First-principles data

compound	symmetry	functional	result
K2SmP2S7	C2, #5	r2SCAN+rVV10 and r2SCAN	elastic constant (C46) 0.7 GPa
C12H14CuN4O5	C2, #5	r2SCAN+rVV10 and HSE06	elastic constant (C44) 10.0 GPa; elastic constant (C55) 13.5 GPa; elastic constant (C66) 8.7 GPa; elastic constant (C15) 10.3 GPa; elastic constant (C25) 4.2 GPa; elastic constant (C35) -9.0 GPa
CaCoRuO6	P312, #149	PBEsol+U	elastic constant (C11) 241 GPa; elastic constant (C12) 132 GPa; elastic constant (C13) 64.4 GPa; elastic constant (C33) 108 GPa; elastic constant (C44) 40.7 GPa; elastic constant (C15) -14.5 GPa
LaY15O24	C2	r²SCAN	elastic constant (C46) -0.6 GPa
ordered Sc0.25Al0.75N	Cm, #8	r²SCAN	elastic constant (C11) 296 GPa; elastic constant (C12) 122 GPa; elastic constant (C13) 120 GPa; elastic constant (C22) 341 GPa; elastic constant (C23) 125 GPa; elastic constant (C33) 331 GPa
SrTeS3	Pna21, #33	r2SCAN+rVV10 and r2SCAN	elastic constant (C44) 8.6 GPa; elastic constant (C55) 14.2 GPa; elastic constant (C66) 22.9 GPa
LaInGeS4	P21, #4	r2SCAN+rVV10 and r2SCAN	elastic constant (C11) 53.6 GPa; elastic constant (C12) 11.9 GPa; elastic constant (C13) 14.5 GPa; elastic constant (C22) 48.0 GPa; elastic constant (C23) 4.8 GPa; elastic constant (C33) 36.7 GPa
YWN3	Pmc21, #26	r²SCAN	elastic constant (C11) 343 GPa; elastic constant (C12) 182 GPa; elastic constant (C13) 130 GPa; elastic constant (C22) 270 GPa; elastic constant (C23) 71.4 GPa; elastic constant (C33) 202 GPa
HgCd2SeS2	Cmc21	r2SCAN+rVV10 and r2SCAN	elastic constant (C11) 79.9 GPa; elastic constant (C12) 52.5 GPa; elastic constant (C13) 45.0 GPa; elastic constant (C22) 79.5 GPa; elastic constant (C23) 45.0 GPa; elastic constant (C33) 91.6 GPa
ZnHfN2	P3m1, #156	r²SCAN	elastic constant (C11) 380 GPa; elastic constant (C12) 138 GPa; elastic constant (C13) 97.2 GPa; elastic constant (C33) 386 GPa; elastic constant (C44) 57.3 GPa; elastic constant (C14) 6.0 GPa
MgFeCr4O8	Cm, #8	r2SCAN+U and HSE06	elastic constant (C44) 63.1 GPa; elastic constant (C55) 67.5 GPa; elastic constant (C66) 72.6 GPa; elastic constant (C15) -12.7 GPa; elastic constant (C25) 22.0 GPa; elastic constant (C35) 9.5 GPa
SbB3O6	C2, #5	r²SCAN	elastic constant (C44) 21.3 GPa; elastic constant (C55) 84.5 GPa; elastic constant (C66) 79.3 GPa; elastic constant (C15) -53.7 GPa; elastic constant (C25) 13.5 GPa; elastic constant (C35) -48.1 GPa
Mg2CdTe3	Cc, #9	r2SCAN+rVV10 and r2SCAN	elastic constant (C44) 11.4 GPa; elastic constant (C55) 11.5 GPa; elastic constant (C66) 15.1 GPa; elastic constant (C15) 5.1 GPa; elastic constant (C25) -5.2 GPa; elastic constant (C35) -0.1 GPa
ordered Ba0.5Sr1.5Ge	Pmc21, #26	r²SCAN	elastic constant (C11) 53.8 GPa; elastic constant (C12) 21.6 GPa; elastic constant (C13) 15.3 GPa; elastic constant (C22) 51.1 GPa; elastic constant (C23) 20.0 GPa; elastic constant (C33) 44.2 GPa
SrLaAsTe	R3m, #160	r2SCAN+rVV10 and r2SCAN	elastic constant (C11) 92.3 GPa; elastic constant (C12) 26.2 GPa; elastic constant (C13) 33.9 GPa; elastic constant (C33) 79.4 GPa; elastic constant (C44) 39.3 GPa; elastic constant (C14) 12.8 GPa
Na2BaPbO4	I-42m, #121	r²SCAN	elastic constant (C11) 137 GPa; elastic constant (C12) 44.0 GPa; elastic constant (C13) 41.5 GPa; elastic constant (C33) 59.5 GPa; elastic constant (C44) 19.4 GPa; elastic constant (C66) 0.5 GPa
AgZnPS4	Pna21, #33	r²SCAN	elastic constant (C11) 65.1 GPa; elastic constant (C12) 30.9 GPa; elastic constant (C13) 20.0 GPa; elastic constant (C22) 69.6 GPa; elastic constant (C23) 25.5 GPa; elastic constant (C33) 85.3 GPa
K2ThF6	P-62m	r²SCAN	elastic constant (C11) 73.6 GPa; elastic constant (C12) 37.8 GPa; elastic constant (C13) 24.9 GPa; elastic constant (C33) 136 GPa; elastic constant (C44) 17.6 GPa
ordered Mg0.5Zn0.5Se	P-4m2, #115	r2SCAN+rVV10 and r2SCAN	elastic constant (C11) 95.9 GPa; elastic constant (C12) 29.4 GPa; elastic constant (C13) 49.6 GPa; elastic constant (C33) 78.5 GPa; elastic constant (C44) 29.4 GPa; elastic constant (C66) 12.2 GPa
Ba4GeP4	P-43n, #218	r2SCAN+rVV10 and r2SCAN	elastic constant (C11) 88.9 GPa; elastic constant (C12) 22.9 GPa; elastic constant (C44) 18.3 GPa
ordered Cd0.5Zn0.5S	P3m1, #156	r²SCAN	elastic constant (C11) 95.2 GPa; elastic constant (C12) 50.9 GPa; elastic constant (C13) 46.0 GPa; elastic constant (C33) 127 GPa; elastic constant (C44) 19.4 GPa; elastic constant (C14) 0.2 GPa
CaFeOSe	Cmc21, #36	r2SCAN and HSE06	elastic constant (C11) 116 GPa; elastic constant (C12) 58.9 GPa; elastic constant (C13) 32.8 GPa; elastic constant (C22) 84.0 GPa; elastic constant (C23) 32.8 GPa; elastic constant (C33) 143 GPa
Ag2Nb4O11	Cc, #9	r²SCAN	elastic constant (C11) 174 GPa; elastic constant (C12) 139 GPa; elastic constant (C13) 94.5 GPa; elastic constant (C22) 311 GPa; elastic constant (C23) 95.6 GPa; elastic constant (C33) 244 GPa
In2AlAs3	I-4m2	r2SCAN+rVV10 and r2SCAN	elastic constant (C11) 117 GPa; elastic constant (C12) 29.2 GPa; elastic constant (C13) 51.2 GPa; elastic constant (C33) 93.3 GPa; elastic constant (C44) 43.0 GPa; elastic constant (C66) 22.0 GPa
Ag3TiF7	R3m, #160	r²SCAN	elastic constant (C11) 91.7 GPa; elastic constant (C12) 54.2 GPa; elastic constant (C13) 59.3 GPa; elastic constant (C33) 111 GPa; elastic constant (C44) 20.4 GPa; elastic constant (C14) 7.2 GPa
ordered GeSe0.5S0.5	Pmc21, #26	r2SCAN+rVV10 and r2SCAN	elastic constant (C44) 18.5 GPa; elastic constant (C55) 20.3 GPa; elastic constant (C66) 40.4 GPa
SrRuTeO6	P312, #149	r2SCAN and HSE06	elastic constant (C11) 230 GPa; elastic constant (C12) 122 GPa; elastic constant (C13) 56.0 GPa; elastic constant (C33) 107 GPa; elastic constant (C44) 39.8 GPa; elastic constant (C15) -15.1 GPa
NiCoP2O7 (cobalt nickel pyrophosphate)	C2, #5	r2SCAN+U and HSE06	elastic constant (C11) 249 GPa; elastic constant (C12) 77.2 GPa; elastic constant (C13) 106 GPa; elastic constant (C22) 234 GPa; elastic constant (C23) 133 GPa; elastic constant (C33) 230 GPa
ScNiAs	F-43m	r²SCAN	elastic constant (C11) 222 GPa; elastic constant (C12) 79.9 GPa; elastic constant (C44) 78.7 GPa
SrScSi4N7	P63mc	r²SCAN	elastic constant (C11) 378 GPa; elastic constant (C12) 115 GPa; elastic constant (C13) 95.2 GPa; elastic constant (C33) 408 GPa; elastic constant (C44) 123 GPa
GaAlO3	Pna21, #33	r²SCAN	elastic constant (C11) 355 GPa; elastic constant (C12) 165 GPa; elastic constant (C13) 135 GPa; elastic constant (C22) 328 GPa; elastic constant (C23) 138 GPa; elastic constant (C33) 336 GPa
CuAuIn2S4	Fmm2, #42	r²SCAN	elastic constant (C11) 133 GPa; elastic constant (C12) 25.8 GPa; elastic constant (C13) 46.2 GPa; elastic constant (C22) 75.0 GPa; elastic constant (C23) 39.5 GPa; elastic constant (C33) 67.8 GPa